Computed values

gaseous SiFI2 (name: fluorodiiodosilyl radical) was studied in binary-encounter-Bethe (BEB) theory on Hartree-Fock orbitals with an ωB97M-V threshold (remark: this method missed its lab check), where its maximum of the total ionization cross section σ_ion(E) for electron collisions equals 13.5 Å².